Calculated properties

gaseous IrCl(CO), name: carbonylchloroiridium by binary-encounter-Bethe (BEB) theory on Hartree-Fock orbitals with an ωB97M-V threshold (remark: not checked against measurements; Hartree-Fock's electronic state may differ from DFT's) -> electron-impact total ionization cross section (TICS) at 10 eV 0.0305 Å², electron-impact total ionization cross section (TICS) at 12 eV 0.441 Å², electron-impact total ionization cross section (TICS) at 15 eV 1.74 Å², electron-impact total ionization cross section (TICS) at 20 eV 4.10 Å², electron-impact total ionization cross section (TICS) at 30 eV 7.54 Å², electron-impact total ionization cross section (TICS) at 50 eV 10.4 Å²
SiBr2Cl adsorbed on Si-terminated hexagonal MoSi2(10-11) by rev-vdW-DF2 (remark: this method missed its lab check; the surface itself rearranges) -> ΔE_form (ref. HCl(g), SiH4(g), HBr(g), H2(g)) -3.15 eV
zinc-blende AlAs (F-43m), B on Al's site, neutral, 1e20 defects/cm³, 300 K, relaxation-time approximation by PBEsol (partly with r2SCAN force constants) + T-matrix and Boltzmann transport (remark: the same calculation in r2SCAN missed its lab check) -> frequency up to which the spectral thermal conductivity integrates to 50% of κ_lat 1.6 THz, phonon mean free path (MFP) at which cumulative κ reaches 50% of the total 480 nm
reaction Mo(CH2CCH2)Cp(CO)2* → MoCp(CO)2* + CH2CCH2* on Mo(321) by rev-vdW-DF2 (remark: this method puts whole depositions too far uphill) -> reaction energy for separately adsorbed reactants and products -0.73 eV
splitting of CH3NH2* into CH3* + NH2* on the mixed aluminum/iridium-terminated IrAl(110) surface by harmonic transition-state theory on optB88-vdW//rev-vdW-DF2 (remark: the same calculation in rev-vdW-DF2 missed its lab check on barriers) -> 200 °C forward rate constant, log10(k/s⁻¹) -6.3, 300 °C forward rate constant, log10(k/s⁻¹) -2.7, 400 °C forward rate constant, log10(k/s⁻¹) -0.1, log10(k_rev/s⁻¹) at 300 °C, per site at unit coverages -4.6, log10 of the reactive sticking coefficient at 300 °C -10.6
gas-phase abstraction Rh(Me-amd)(CO)2 + OH → Rh(CH3NC(CH2)NCH3)(CO)2 + H2O, Me-amd: N,N'-dimethylacetamidinate by transition-state theory with Eckart tunneling on ωB97M-V//ωB97X-D3(BJ) (remark: not checked against measurements; overstated, as the saddle lies below the reactants) -> log10 of the fraction of collisions leading to reaction at 100 °C (high-pressure limit) -1.8, log10 of the fraction of collisions leading to reaction at 200 °C (high-pressure limit) -2.6, log10 of the fraction of collisions leading to reaction at 300 °C (high-pressure limit) -3.1, log10 of the fraction of collisions leading to reaction at 400 °C (high-pressure limit) -3.4
a free-standing (112) film of 6 cation layers cut from anatase (I41/amd) TiO2, in-plane lattice relaxed, with areas as cut, bare by r2SCAN on r2SCAN+rVV10 geometries (remark: not checked against measurements) -> E_surf (mean of both faces) 0.98 J m-2, vacuum-level difference ΔE_vac between the two sides (absolute value) 0.00 eV
amorphous ternary oxide containing gallium and zinc in a mole ratio of 1 to 1, O atom (neighbours Ga at 1.84 Å (which has 3 O), Ga at 1.87 Å (4 O), Zn at 2.09 Å (5 O); 2.57 Å from the defect) at an O vacancy (charge +1; the missing O was bonded to 2 Ga and 2 Zn; nearest metals Zn at 1.9 Å, Ga at 2.0 Å, Ga at 2.5 Å, Zn at 2.6 Å and Zn at 3.1 Å) by HSE06 on r2SCAN geometries (remark: a learned potential made the glass; this form is never the stable one in HSE06) -> s-channel spin population in the atom's projector augmented-wave sphere 0.007 electrons, p-orbital spin population in the atom's PAW sphere 0.036 electrons